crystal, symmetry, functional, electron density-of-states effective mass [m_e], effective density of states in the conduction band at 300 K [cm^-3], energy separation to the next conduction band [eV], effective mass (holes) [m_e], hole DOS mass m_dh [m_e], VB effective density of states at 300 K [cm^-3]
La2SrO4, Fd-3m, r²SCAN, 0.52, 9.3e+18, 0.10, 4.4, 9.4, 7.2e+20